r²SCAN+rVV10 run on Ba2CuNpS5 [Cmc21] finished: effective mass of electrons = 6.30 mₑ
r2SCAN run on TlNpMoO6 [P-31c] finished: effective mass of electrons = 3.60 mₑ
r²SCAN+rVV10 run on C16H12ClNOS [P-1] finished: effective mass of electrons = 8.10 mₑ
r²SCAN+rVV10 run on rhombohedral I₂Pb₂Po [R3̄m] finished: effective mass of electrons = 0.26 mₑ
r²SCAN+U run on RbCrV2O7 [P2/c] finished: effective mass of electrons = 7.40 mₑ
r2SCAN run on monoclinic CaO₁₁P₄ [P2₁/c] finished: effective mass of electrons = 0.59 mₑ
r2SCAN run on YWN3 [C2/c] finished: effective mass of electrons = 1.80 mₑ
r2SCAN run on orthorhombic gallium antimonate [Cmmm] finished: effective mass of electrons = 0.25 mₑ
r²SCAN+U run on Zn2FeSbO6 [P21/m] finished: effective mass of electrons = 0.34 mₑ
r2SCAN run on RaReH9 [P63/mmc] finished: effective mass of electrons = 1.40 mₑ
r²SCAN+rVV10 run on C18H10N4 [C2/c] finished: effective mass of electrons = 2.90 mₑ
r2SCAN run on monoclinic dilithium cuprate [C2/m] finished: effective mass of electrons = 4.60 mₑ
r²SCAN+U run on triclinic CoCrF₆K [P1̄] finished: effective mass of electrons = 2.60 mₑ
r2SCAN run on Li4PbO4 [Cmcm] finished: effective mass of electrons = 0.54 mₑ
r2SCAN run on rhombohedral Li₈Se₆U [R3̄] finished: effective mass of electrons = 14.00 mₑ
r²SCAN+rVV10 run on monoclinic C₆H₁₄O₆ [P2₁] finished: effective mass of electrons = 2.70 mₑ